DFT results

## (0001) MgBe2As2 surface in No. 164
r2SCAN results
E_vac − E_VBM: 4.7 eV

## (10-10) LuCuO2 surface in No. 194
r2SCAN results
E_vac − E_VBM: 4.9 eV

## (001) AgIn5Te8 surface in No. 111
r2SCAN results
E_vac − E_VBM: 5.1 eV

## (100) wurtzite-derived cadmium germanium nitride surface
r2SCAN results
E_vac − E_VBM: 5.3 eV

## (10-11) GaGeO3 surface in No. 162
r2SCAN results
E_vac − E_VBM: 7.2 eV

## Ba2Ca2P2O in I4/mmm, (001) surface
r²SCAN+rVV10 results
E_vac − E_VBM: 2.4 eV

## (010) olivine-type LiScGeO4 surface
r2SCAN results
E_vac − E_VBM: 6.9 eV

## (010) AlGe3C3N surface in No. 6
r2SCAN results
E_vac − E_VBM: 4.9 eV

## (101) Tl2SeBr2Cl4 surface in No. 87
r2SCAN results
E_vac − E_VBM: 7.0 eV

## (110) Ca2LaGeN surface in No. 123
r2SCAN results
E_vac − E_VBM: 1.9 eV

## (100) AgSbS surface in No. 62
r2SCAN results
E_vac − E_VBM: 4.8 eV

## Al2GeSe in I-42d, (110) surface
r2SCAN results
E_vac − E_VBM: 5.2 eV